| compound | symmetry | case | method | result |
|---|---|---|---|---|
| ordered CdSe0.5Te0.5 | R3m, #160 | nitrogen-for-selenium substitution, 25% N | PBE+D3(BJ) | computed gap between filled and empty levels 0.000 eV |
| trigonal Te | P3121 | (0001) surface, 6.0 Å film | GGA-PBE | surface energy 0.17 J/m2 |